First-principles data

CaMgGe (F-43m) by PBEsol -> bulk modulus 44 GPa
ordered Sc0.5Ga0.5N (P3m1), (0001) biaxial strain, ε = +1% by PBEsol -> bulk modulus 149 GPa